Computed values

| Compound | Space group | System | Functional | Remark | Result |
|---|---|---|---|---|---|
| Pb4Te3Se | Pm-3m | - | DFT-LDA | doubtful: it includes the strain energy of another functional's geometry | mixing energy relative to PbTe and PbSe in the Fm-3m structure 24.36 meV atom⁻¹ |
| (10-10)-oriented hexagonal-diamond Ge surface | P63/mmc, hexagonal | 10.4 Å film, hydrogen-capped | DFT (PBE) | - | valence band maximum below the vacuum level 4.2 eV |
| trigonal Al2GaNi2 | P3m1, trigonal | - | SevenNet-0 (machine-learned potential) | - | bulk modulus B 132 GPa |
| (311)-oriented antifluorite Mg2Ge surface | Fm-3m, cubic | 17.3 Å film | HSEsol | - | electron affinity 3.7 eV |